Crystal & Theory & Remark & Reaction energy relative to isolated adsorbed species, without coadsorbate interactions [eV] \\
\hline
surface step CH$_3$C(O)NCH$_2$* + O* → CH$_3$C(O)NCH* + OH* on the (0001) face of ruthenium & r²SCAN+rVV10//rev-vdW-DF2 & not checked against measurements & 0.71 \\
scission of surface-bound CHCCHCCH into surface-bound CHCCH and CHC on Mo(110) & rev-vdW-DF2 & not checked against measurements & -0.33 \\